1. GaCd₂AgTe₄ (No. 121): optPBE-vdW calculated E_gap 0.28 eV
2. Zr3TiNb2N6 (C2/m): r2SCAN+D3(BJ) D(E) averaged from about 0.4 eV below to about 0.4 eV above EF 0.384 states/eV per atom, mixing enthalpy with respect to P4/mmm ZrNbN₂ and P4/mmm ZrTiN₂ -13.03 meV/atom